First-principles data

compound & functional & Se-Br distance to the leaving ligand in the reactant [Å] & total Wiberg-Mayer bond order to the leaving ligand & relaxed force constant of the bond that breaks [N/m] & Bader charge on the leaving ligand in the reactant [e] & electronic dissociation energy to unrelaxed fragments [kJ/mol] \\
\hline
gas-phase reaction SeClBr → SeCl + Br & PBE0-D3(BJ) & 2.297 & 0.99 & 222 & -0.18 & 231 \\